First-principles data

Crystal; Symmetry; Case; Method; Remark; Highest zone-center phonon [cm⁻¹]
AuCuGa₂O₄; No. 187; in the unit cell of AgCuGa₂O₄; MACE-MPA-0 (machine-learned potential); without LO-TO splitting; 642
HfZrGe₂O₈; No. 8; in the unit cell of HfTiGe₂O₈; SevenNet-0+D3(BJ) (machine-learned potential); without LO-TO splitting; 824